With r2SCAN, we obtain for La2CdSb4 [P-4m2] a bulk modulus of 56 GPa.
With r2SCAN+rVV10, we obtain for Hg2CdZnTe4 [I-42m] a bulk modulus of 45 GPa.
With r2SCAN, we obtain for KRhPtSb2 [P4/nmm] a bulk modulus of 31 GPa.
With r2SCAN, we obtain for brannerite-type thorium titanate a bulk modulus of 161 GPa.
With r2SCAN, we obtain for Zr2TeSe [R3m] a bulk modulus of 105 GPa.
With r2SCAN, we obtain for lanthanum nickel carbide [Cc] a bulk modulus of 142 GPa.
Calculations on Mn2CrO6 [P4_2/mnm] with PBE yield a bulk modulus of 227 GPa.
With r2SCAN, we obtain for Zr2NiRh5B [I4mm] a bulk modulus of 227 GPa.
Calculations on Ba2ScO3I [P4/nmm] with r2SCAN+rVV10 yield a bulk modulus of 44 GPa.
With r2SCAN, we obtain for LaAuSn [Pnma] a bulk modulus of 61 GPa.
With r2SCAN, we obtain for hexagonal Laves phase FeBe2 (NM calculation) a bulk modulus of 197 GPa.
Calculations on Ti5SnS4 [P-6m2] with PBE yield a bulk modulus of 125 GPa.
With r2SCAN, we obtain for HfVCo2 [Fm-3m] a bulk modulus of 174 GPa.
Calculations on Na3AuSe2 [R-3c] with r2SCAN+rVV10 yield a bulk modulus of 28 GPa.
With r2SCAN, we obtain for ZrBeGa [P6_3/mmc] a bulk modulus of 128 GPa.
With r2SCAN, we obtain for VMoB4 [R-3m] a bulk modulus of 304 GPa.